Computed values

* Li$_{5}$GeN$_{3}$ (space group Imm2): evGW0 from PBE E$_{g}$^dir (evGW₀) 3.64 eV
* Ni$_{6}$Si$_{2}$As (space group P$\bar{6}$2m): r²SCAN net magnetic moment μ 0.00 Bohr magnetons per atom